Computed values

[BEEF-vdW] Sr₂AgPdAu₈ (P-6m2, hexagonal) (remark: doubtful): density of states within about 0.4 eV of the Fermi energy = 0.320 states/eV per atom
[DFT-PBEsol] FeMn₂S₄ (Cm, monoclinic), neutral V_S center (site 3 of 3), periodic cell with 28 atoms: mean outward NN displacement Δr around the defect = 0.341 angstrom, largest atomic shift in the host crystal = 0.444 angstrom
[DFT-r2SCAN] Ti₂MoCu (Fm-3m, cubic): volume = 15 Å³/atom
[r2SCAN+rVV10] ZrPtSe₂Te₂ (P3m1, trigonal), neutral V_Zr center (next to 3 Se and 3 Te), periodic cell with 36 atoms: density of states within about 0.4 eV of the Fermi energy = 0.297 states/eV per atom
[DFT-r2SCAN] vanadium aluminium carbide, film with its surfaces parallel to the (11-20) planes, around 7 Å in thickness, indices relative to the ordered structure's axes, outermost Al exchanged for Si: work function = 3.8 eV
[DFT-HSE06] Ag₂GeS₃ (Imm2, orthorhombic), (010) facet, 11.6 Å slab: ionization potential = 5.8 eV
[DFT-HSE06] YAlSi (P31m), neutral Si-on-Al antisite, 54-atom cell: density of states within about 0.4 eV of the Fermi energy = 0.333 states/eV per atom
[DFT-PBEsol] MgHg2ZnSe4 (I-42m): heat of formation = -0.6 eV/atom